Computed values

At the HSE06+SOC level, the MgS0.5625Te0.4375–CdSe heterointerface, strained to ZnTe (001) shows a ΔEc (CdSe relative to MgS0.5625Te0.4375) of -1.512 eV, a ΔEv (MgS0.5625Te0.4375 relative to CdSe) of -0.034 eV, a theoretical energy gap of MgS0.5625Te0.4375 of 2.927 eV and a theoretical energy gap of CdSe of 1.381 eV.